MACE-MPA-0 (machine-learned potential) run on delta-Pd2Al3 in P-3m1, Be substituting for Pd, 1 in 18 finished: substitution energy = 2.12 eV
vdW-DF-C09 run on CaAg₃Ga₃ in P2₁/m, (001)-oriented surface, film thickness 8.9 Å (remark: doubtful: it includes the strain energy of another functional's geometry) finished: surface energy = 1.18 J/m2
DFT (r2SCAN) run on gamma-MoC, lutetium incorporated on the molybdenum sublattice, 1 of 18 replaced finished: density of states within about 0.4 eV of the Fermi level = 0.327 states/eV per atom
OFR2 run on Ag2Cu3Al8 in Cmmm, (110) surface, 13.7 Å film (remark: doubtful: it includes the strain energy of another functional's geometry) finished: surface energy = 1.10 J/m2
DFT (r2SCAN) run on Heusler ScCu₂Ga, (110)-oriented surface, film thickness 8.6 Å finished: density of states within about 0.2 eV of the Fermi level = 0.499 states/eV per atom
DFT (PBEsol) run on Ir₂Ga in P2/m, palladium incorporated on the iridium sublattice (next to 6 Ga and 7 Ir), 1 of 16 replaced finished: density of states within about 0.4 eV of the Fermi level = 0.552 states/eV per atom
DFT (r2SCAN) run on NaAlH4 in I41/a, neutral Na vacancy, 60-atom cell finished: net spin moment of the cell = 1 μB, largest spin moment on one atom = 0.058 μB
vdW-DF-C09 run on Ag2HgGeSe4 in I-42m, (100) surface, 5.9 Å film finished: electron affinity = 4.33 eV